Formula & Method & Remark & W$_{sep}$ (perfect crystal, cleaved on the boundary planes) [J/m^2] \\
\hline
(10$\bar{1}$5)[1$\bar{2}$10] STGB in hcp Ti & DFT (r2SCAN) & not checked against measurements & 4.28 \\